Calculated properties

| Compound | Symmetry | System | Functional | Computed lowest direct band-gap energy E_dir [eV] | expt. |
|---|---|---|---|---|---|
| InAl2N3(11-20) surface | P3m1 | film thickness 6.5 Å | PBE | 1.222 | - |
| LiBiBr4 | C2/m | - | PBEsol+D3(BJ) | 2.458 | - |
| wurtzite AlP | P63mc | - | PBE0@PBE | 3.808 | AlP (phase not stated): smallest direct gap = 3.62 eV (77 K) |
| Al4As3Sb(010) surface | Cm | film thickness 10.4 Å | PBE | 0.975 | - |